## Pd2Si in P-62m, Na solute, chemical potentials bounded by the elemental phases or spontaneous vacancy formation, competing compounds not considered
optB86b-vdW on r²SCAN geometries results
remark: the same calculation in r2SCAN missed its lab check
equilibrium activation energy Q for diffusion via Pd vacancies in the Pd-rich limit, measured from its lowest-energy site: 3.78 eV
Si-rich equilibrium activation enthalpy of diffusion via V_Pd, with its most stable site as the zero of energy: 1.75 eV